Calculated properties

1. Li2ErCuBr6 (lithium erbium copper bromide) in C2, No. 5: HSEsol (remark: 4f levels left out) computed direct gap Eg^dir 4.37 eV, computed band gap including spin-orbit coupling 4.17 eV
2. Y6Te2S in P21/c, No. 14: r2SCAN meta-GGA G-modulus 31 GPa, tensile modulus 79 GPa